Computed values

AgBiMg (space group F-43m, cubic) was studied in r2SCAN meta-GGA, where its electronic density of states near the Fermi level (within about 0.2 eV) equals 0.179 states/eV per atom and its mean Fermi speed equals 8.270 10⁵ m/s.
C3HfTiW (space group P3m1, trigonal) was studied in DFT (PBE), where its electronic density of states near the Fermi level (within about 0.2 eV) equals 0.259 states/eV per atom.